Task: estimate the rev-vdW-DF2 result for the elementary step MoCl₄* → MoCl₃* + Cl* on CH₃-covered Mo(321) with 7.2 preadsorbed CH₃ per nm² (slab cell with a surface area of 1.11 nm²) (remark: the saddle has no imaginary mode on a rigid slab; the layer rearranges into a higher form than its reference, and a lower one may exist; the search may have missed a lower arrangement of the layer).
Answer: Mo-Cl distance in the transition state (breaking bond) 3.08 Å, net Bader charge on the adsorbate in the transition state -1.60 e and zero-point correction to the forward barrier -0.02 eV